HSE predicts that the Cd_i⁰ defect in monoclinic ordered Cd0.125Hg0.125Zn0.75Te (space group Cm) (32-atom cell, μi = μi(pure element)) has a defect formation energy of 1.0 eV.
r²SCAN predicts that the (100) orthorhombic AuCu5 surface (space group Cmmm) (11.0 Å thick) has a work function of 4.7 eV.
AM05 gives the (100) surface of LaAuZn2In (space group I-4m2) (4.4 Å film) a work function of 3.5 eV.
HISS+SOC predicts that the (100) tetragonal LaNiGa3 surface (space group I-4m2) (6.3 Å thick) has a calculated band gap of 0.0 eV.
TM gives the (11-20) trigonal Ga2BP3 surface (space group P3m1) (7.3 Å thick) (remark: doubtful: it includes the strain energy of another functional's geometry) a surface energy of 0.7 J/m2.
GGA-PBEsol gives the (110) L21 ZrCo2Al surface (4.2 Å thick) a mean distance to the nearest neighbour of 2.410 Å, a distance between the film's outermost nuclei of 2.357 Å and a shortest distance between two atoms of 2.388 Å.
r²SCAN gives the (010) surface of ZnGePAs (space group Cc) (3.9 Å film) an electron affinity of 4.4 eV.
HISS predicts that orthorhombic Cd2ZnSSe2 (space group Cmc2_1) has a calculated smallest direct gap of 2.383 eV.
OFR2 gives trigonal ordered Ta1.5Nb0.5TiC3 (space group P3m1) a density of states within about 0.4 eV of the Fermi level of 0.323 states/eV per atom.
GGA-PBEsol gives the V_Ca⁰ defect (site 2 of 3) in monoclinic Ca5As4P4 (space group C2/m) (26-atom cell, μi = μi(pure element)) (remark: doubtful) a defect formation energy of 4.8 eV.
HSE predicts that a (010) slab of Rh3CuZn2 (t_film ≈ 13 Å, surface ∥ parent {110}_cubic, outermost Cu → Ag) has a density of states within about 0.2 eV of the Fermi level of 0.609 states/eV per atom.
GGA-PBEsol predicts that the Mg_Ag defect (next to 10 Ag and 2 Pd) in trigonal Pd2Ag7 (space group P-31m) (1 out of 21) has a substitution energy of -0.8 eV.
HSE predicts that a (110) slab of Nb5Pd4As4 (roughly 7 Å in thickness, outermost Pd sites occupied by Pt) has a calculated band gap of 0.0 eV.
HISS gives monoclinic FeIr2Ga4 (space group C2/m) a calculated band gap of 0.0 eV.
rMS-RPBEl gives the (11-20) rhombohedral RuNi2Cu2 surface (space group R-3m) (6.4 Å thick) a density of states within about 0.2 eV of the Fermi level of 0.840 states/eV per atom, a spin polarisation near the Fermi level of -21.03 % and a largest spin moment on one atom of 0.670 μB.
r²SCAN gives the (100) surface of Ga3Al2P3Sb2 (space group Imm2) (8.1 Å film) a surface energy of 0.7 J/m2.